DFT results

At the r2SCAN level, Ba2H4P2O6(HPO3) in P1, no. 1 (treated as non-magnetic) shows a computed Eg^dir of 5.88 eV.

According to r2SCAN, copper(II) metavanadate in P4/mmm, no. 123 (remark: the magnetic order is undecided) has a net magnetization of 0.1 μB per atom.

At the r2SCAN+rVV10 level, Li2VI4 in Cmmm, no. 65 shows a ρ_calc of 4.65 g/cm^3, an energy relative to competing phases of 5 meV per atom and an atomization energy per atom of 3.14 eV per atom.

At the r2SCAN+rVV10 level, CsRb2TaTe5 in P21 shows a computed electronic band gap of 0.0 eV.

At the r2SCAN level, Nb3PdH3 in P4/mmm, no. 123 shows a ρ_calc of 8.64 g/cm^3, an atomization energy per atom of 4.60 eV per atom and a N(EF) of 0.36 per eV per atom.

At the r2SCAN level, NaTlO in P63mc, no. 186 shows a net magnetization of 0.0 μB per atom.

At the an optimally tuned hybrid (PBE-based) level, double perovskite Cs2NaInBr6 shows a tuned short-range exact-exchange mixing parameter of 44.7 % and a mean-square spread of the Wannier orbital chosen for optimal tuning of 1.93 Å².

According to r2SCAN+rVV10, Ni2MnI2 in P-3m1, no. 164 has an average volume per atom of 22 Å3/atom.

According to PBE, BaMnCrF7 in Imma, no. 74 has an E_form of -2.9 eV per atom.

At the r2SCAN+rVV10 level, Cs2SrI2Cl2 in I4/mmm, no. 139 shows an E_form of -2.3 eV per atom.

At the r2SCAN level, FeRuP in Pnma, no. 62 shows a largest site-resolved magnetic moment of 2.99 μB, a magnetic polarization J of 0.90 T, a spin polarization ratio at the Fermi energy (absolute value) of 39 % and a lowest energy among non-FM spin configurations, referenced to FM of 60 meV per magnetic atom.

At the r2SCAN level, CaYbS2 in P4/mmm shows a G-modulus of 48.6 GPa and a Young modulus of 116 GPa.